Calculated properties

Q: What does r²SCAN give for CrVC (Fdd2, #43)?
A: The V 3d partial density of states at the Fermi level per eV per V atom is 0.74, the Cr 3d partial density of states at the Fermi level per eV per Cr atom is 0.87 and the C 2p partial density of states at the Fermi level per eV per C atom is 0.066.